Calculated properties

FeCoB2 in Pmn21 by DFT-r2SCAN → absorptive part of the interband relative permittivity at 3 eV 12, absorptive part of the interband relative permittivity at 5 eV 11
BaPd2Au in R-3m by DFT-r2SCAN → absorptive part of the interband relative permittivity at 3 eV 12, absorptive part of the interband relative permittivity at 5 eV 6.3